DFT results

When Si_Ge× (site 3 of 6) in ordered Sn0.0625Si0.4375Ge0.5 [#25] (32-site supercell) is calculated with r2SCAN, the mean radial shift ⟨Δr⟩ of the defect's first neighbours (negative if inward) is -0.033 Å and the maximum change in position of a host atom is 0.036 Å.

When Co_B× (site 1 of 2) in MgScCo4B4 [#123] (40-site supercell) is calculated with r2SCAN, the mean radial shift ⟨Δr⟩ of the defect's first neighbours (negative if inward) is 0.081 Å and the maximum change in position of a host atom is 0.314 Å.

When a neutral Hg vacancy in CsRbHgSn [Amm2] (32-atom cell) is calculated with r2SCAN, the mean radial shift ⟨Δr⟩ of the defect's first neighbours (negative if inward) is -1.196 Å and the maximum change in position of a host atom is 1.324 Å.

When V_Sc× in ScPd5S [#123] (28-site supercell) is calculated with r2SCAN, the mean radial shift ⟨Δr⟩ of the defect's first neighbours (negative if inward) is -0.022 Å and the maximum change in position of a host atom is 0.030 Å.

We ran r2SCAN on V_Ca× in Ca2PdCuP2 [#187] (24-site supercell) and found that its mean radial shift ⟨Δr⟩ of the defect's first neighbours (negative if inward) is -0.005 Å and its maximum change in position of a host atom is 0.100 Å.

We ran r2SCAN on a neutral Se-on-Ag antisite in Y4AgSeS2 [P2/m] (32-atom cell) and found that its mean radial shift ⟨Δr⟩ of the defect's first neighbours (negative if inward) is 0.003 Å and its maximum change in position of a host atom is 0.062 Å.

When a neutral S-on-Te antisite (site 2 of 2) in Cd8S3Se3Te2 [Pm] (32-atom cell) is calculated with HSE06, the mean radial shift ⟨Δr⟩ of the defect's first neighbours (negative if inward) is -0.218 Å and the maximum change in position of a host atom is 0.233 Å.

When a neutral In vacancy (site 1 of 3) in In4HgSe3 [Pmn21] (32-atom cell) is calculated with PBEsol, the mean radial shift ⟨Δr⟩ of the defect's first neighbours (negative if inward) is 0.063 Å and the maximum change in position of a host atom is 0.236 Å.

We ran r2SCAN on V_O× in CsPdO6I [#149] (27-site supercell) and found that its mean radial shift ⟨Δr⟩ of the defect's first neighbours (negative if inward) is -0.044 Å and its maximum change in position of a host atom is 0.149 Å.

We ran r2SCAN on V_C× in Zr4GaGeC2 [#187] (32-site supercell) and found that its mean radial shift ⟨Δr⟩ of the defect's first neighbours (negative if inward) is 0.063 Å and its maximum change in position of a host atom is 0.121 Å.

We ran r2SCAN on V_As× (site 2 of 3) in Al6P2As3Sb [#25] (24-site supercell) and found that its mean radial shift ⟨Δr⟩ of the defect's first neighbours (negative if inward) is -0.239 Å and its maximum change in position of a host atom is 0.342 Å.

We ran r2SCAN on V_S× (site 1 of 3) in Cd6S5Se [#5] (36-site supercell) and found that its mean radial shift ⟨Δr⟩ of the defect's first neighbours (negative if inward) is -0.280 Å and its maximum change in position of a host atom is 0.611 Å.

We ran r2SCAN on V_Zn× in La5Pd5Zn2 [#12] (36-site supercell) and found that its mean radial shift ⟨Δr⟩ of the defect's first neighbours (negative if inward) is -0.043 Å and its maximum change in position of a host atom is 0.153 Å.

We ran r2SCAN on a neutral O vacancy (next to 1 Ga and 2 Si) in CuGaSi2O6 [R3] (40-atom cell) and found that its mean radial shift ⟨Δr⟩ of the defect's first neighbours (negative if inward) is -0.075 Å and its maximum change in position of a host atom is 1.120 Å.

We ran r2SCAN on V_As× in Ni9Ge2As [#123] (48-site supercell) and found that its mean radial shift ⟨Δr⟩ of the defect's first neighbours (negative if inward) is -0.027 Å and its maximum change in position of a host atom is 0.069 Å.

We ran r2SCAN+D3(BJ) on V_Mo× (site 1 of 3) in NbMo3S4Se4 [#25] (24-site supercell) and found that its mean radial shift ⟨Δr⟩ of the defect's first neighbours (negative if inward) is -0.018 Å and its maximum change in position of a host atom is 0.143 Å.

We ran r2SCAN on a neutral Au vacancy (next to 3 Ag, 1 Au and 8 Pd) in Pd4Au2Ag [P1] (28-atom cell) and found that its mean radial shift ⟨Δr⟩ of the defect's first neighbours (negative if inward) is -0.045 Å and its maximum change in position of a host atom is 0.110 Å.

We ran r2SCAN on V_Rh× (6-fold site) in La3Rh7Au2 [#12] (36-site supercell) and found that its mean radial shift ⟨Δr⟩ of the defect's first neighbours (negative if inward) is 0.047 Å and its maximum change in position of a host atom is 0.094 Å.

We ran r2SCAN on a neutral Zr vacancy (site 2 of 2) in Zr2TiNb3N6 [P3m1] (48-atom cell) and found that its mean radial shift ⟨Δr⟩ of the defect's first neighbours (negative if inward) is 0.053 Å and its maximum change in position of a host atom is 0.064 Å.

We ran r2SCAN on a neutral Ga vacancy (next to 1 In, 1 P and 2 Sb) in In3Ga3P4Sb2 [P1] (36-atom cell) and found that its mean radial shift ⟨Δr⟩ of the defect's first neighbours (negative if inward) is -0.262 Å and its maximum change in position of a host atom is 0.625 Å.

We ran r2SCAN on Sb_In× (site 2 of 3) in In3GaAl4Sb8 [#6] (32-site supercell) and found that its mean radial shift ⟨Δr⟩ of the defect's first neighbours (negative if inward) is 0.119 Å and its maximum change in position of a host atom is 0.478 Å.

When V_Mo× (next to 12 Fe, 3 Mo and 1 Sc) in ScMo3Fe8 [#156] (36-site supercell) is calculated with r2SCAN (remark: doubtful), the mean radial shift ⟨Δr⟩ of the defect's first neighbours (negative if inward) is -0.009 Å and the maximum change in position of a host atom is 0.109 Å.

We ran r2SCAN on V_Sn× in ZnSn2 [#225] (24-site supercell) and found that its mean radial shift ⟨Δr⟩ of the defect's first neighbours (negative if inward) is -0.060 Å and its maximum change in position of a host atom is 0.104 Å.

We ran r2SCAN on a neutral F vacancy (site 5 of 6) in CsAg3F6 [P1] (30-atom cell) and found that its mean radial shift ⟨Δr⟩ of the defect's first neighbours (negative if inward) is 0.038 Å and its maximum change in position of a host atom is 0.695 Å.

We ran r2SCAN on V_Y× in MgYPd2 [#123] (32-site supercell) and found that its mean radial shift ⟨Δr⟩ of the defect's first neighbours (negative if inward) is -0.025 Å and its maximum change in position of a host atom is 0.319 Å.

We ran r2SCAN on V_Ge× in TiSiGe [#43] (36-site supercell) and found that its mean radial shift ⟨Δr⟩ of the defect's first neighbours (negative if inward) is -0.044 Å and its maximum change in position of a host atom is 0.148 Å.

We ran r2SCAN on V_Ti× in K2TiRuO6 [#225] (40-site supercell) and found that its mean radial shift ⟨Δr⟩ of the defect's first neighbours (negative if inward) is 0.198 Å and its maximum change in position of a host atom is 0.249 Å.

When V_Mg× in Mg6NiO8 [#225] (30-site supercell) is calculated with r2SCAN, the mean radial shift ⟨Δr⟩ of the defect's first neighbours (negative if inward) is 0.081 Å and the maximum change in position of a host atom is 0.090 Å.

We ran r2SCAN on a neutral P vacancy (next to 3 Al and 1 In) in InAl5P2Sb4 [P1] (36-atom cell) and found that its mean radial shift ⟨Δr⟩ of the defect's first neighbours (negative if inward) is -0.311 Å and its maximum change in position of a host atom is 1.681 Å.

When V_Pd× (next to 8 Pd and 4 Pt) in RhPtPd6 [#123] (32-site supercell) is calculated with r2SCAN, the mean radial shift ⟨Δr⟩ of the defect's first neighbours (negative if inward) is -0.049 Å and the maximum change in position of a host atom is 0.062 Å.

When Vac_Al× in Zr2V3Al [#166] (24-site supercell) is calculated with r2SCAN, the mean radial shift ⟨Δr⟩ of the defect's first neighbours (negative if inward) is 0.015 Å and the maximum change in position of a host atom is 0.124 Å.

When Bi_Ag× in AgZnBi [#12] (24-site supercell) is calculated with PBEsol, the mean radial shift ⟨Δr⟩ of the defect's first neighbours (negative if inward) is 0.134 Å and the maximum change in position of a host atom is 0.216 Å.